Computed values

compound  space group  functional  minimum optical phonon frequency ω_min at the Γ point (imaginary modes negative) [cm⁻¹]
Hg4ZnSe2Te3  Imm2  PET-MAD-S 1.6 (machine-learned potential)  16.59
ScSbO4  P2_1/c  MACE-MPA-0 (machine-learned potential)  120.4
HgBiAs  R3m  PET-OMAD-S (machine-learned potential)  46.89
RaPbTeO6  P312  DFT-PBEsol  73.59
YNiCu  Pmma  MACE-MPA-0 (machine-learned potential)  84.38
SrAu3Si2  C2/m  PET-OMat-S (machine-learned potential)  36.10
Y4AgIn  P4/mmm  PET-OMat-S (machine-learned potential)  58.03
MoIr5  C2/m  DFT-PBEsol  122.7
LaPtGa2  Cmcm  MACE-MPA-0 (machine-learned potential)  56.68
HfZr4Zn  P4/mmm  DFT-PBEsol  52.55
Ba6NiAu  P-31c  MACE-MPA-0 (machine-learned potential)  25.64
Sc3RhAu2  P4/mmm  DFT-PBEsol  53.23
CoCuSn6  R-3  DFT (r2SCAN)  16.16
Ti2Nb2C3  C2/m  DFT-PBEsol  192.3
La3Bi2Te  Immm  DFT-PBEsol  48.83
K2IrO4  C2/m  DFT-PBEsol  83.36
Ti4InC2P  P-6m2  DFT-PBEsol  81.78
NbWMo2C2  P21  SevenNet-l3i5 (machine-learned potential)  98.38
ordered In0.2Ga0.8As0.6Sb0.4  R3m  PET-OMAD-S (machine-learned potential)  32.96
PdNiCu4  P4/mmm  DFT-PBEsol  97.38
V4GaGe  P4/mmm  PET-OMat-S (machine-learned potential)  127.9
Cs2TaI6  Fm-3m  PET-OMat-S (machine-learned potential)  11.84
ordered In0.6Ga0.4P0.8Sb0.2  R3m  DFT-PBEsol  27.11
Y2RhGa3  P6_3/mmc  PET-OMAD-S (machine-learned potential)  80.34